Sc3Zr4Ti in #25 by r2SCAN meta-GGA -> electronic density of states at the Fermi level N(EF) 1.08 per eV per atom